Computed values

Task: estimate the HSE result for Na₂AcYTe₃S (Pm, no. 6) (remark: doubtful: it includes the strain energy of another functional's geometry).
Answer: mixing energy relative to Na₂AcYS₄ and Na₂AcYTe₄ in the P2/m structure 32.99 meV/atom

Task: estimate the MS0 result for Na₂AcYTe₂S₂ (P2/m, no. 10) (remark: doubtful: the cell and its end members may not have kept one structure).
Answer: mixing energy relative to Na₂AcYS₄ and Na₂AcYTe₄ in the P2/m structure 77.27 meV/atom